Calculated properties

Calculations on Pb3In2Cd (Cmmm) with r2SCAN meta-GGA yield an elastic shear modulus of 5 GPa and a Young's modulus E of 15 GPa. Calculations on TiMoB2 (Amm2) with r2SCAN meta-GGA yield a line resistivity at 8 nm linewidth and 300 K (square cross-section, r2SCAN with any spin-orbit coupling correction) of 30.3 μΩ cm, a Drude relaxation time at room temperature (r2SCAN, with any spin-orbit correction) of 34.1 fs, a r2SCAN Ziman electron-phonon resistivity at 77 K, SOC-corrected where applicable of 0.75 μΩ cm, a r²SCAN intraband plasma frequency with spin-orbit coupling correction, if any of 3.25 eV, a temperature coefficient of the phonon-limited resistivity at room temperature (r2SCAN, with any spin-orbit correction) of 0.472 % per K and a ratio of worst-direction to best-direction resistivity in r2SCAN, after any SOC correction of 1.54. With r2SCAN meta-GGA, we obtain for the (041) surface of SrAg4Ge2 (Cmmm) a surface formation energy of 0.75 J m⁻². With r2SCAN meta-GGA, we obtain for AuTa2 (P42/mnm) a volume per atom of 17.5 Å3/atom. Calculations on the Hg2AgBSe4(110) surface (I-4) with r2SCAN+rVV10 yield a surface formation energy of 0.49 J m⁻². Calculations on SrCuBi (P63/mmc) with r2SCAN meta-GGA yield an elastic shear modulus of 32 GPa and a Young's modulus E of 78 GPa. With linear response in r2SCAN, we obtain for Ni4Zr3As4 (Immm) (spin-orbit: if heavy) a total EPC strength of 0.34. With GGA-PBEsol, we obtain for the MoO3(102) surface (Pbcn) a surface formation energy of 0.37 J m⁻².